Task: estimate the vdW-DF2 result for adsorption structure of HBr on unterminated cubic TaN(100), distorted (coverage 0.65 per nm², reacted: split into Br (on Ta) and H (on Ta), 1 Br-H bond opened) (remark: the thin slab distorts; the surface is metastable, as it has a lower form).
Answer: shortest bond from adsorbate Br to surface Ta 2.62 Å